BeHg2Zn2Se5 [I-4m2], +1.2% uniaxial strain along [100]
functional: HSE06
calculated band gap: 1.32 eV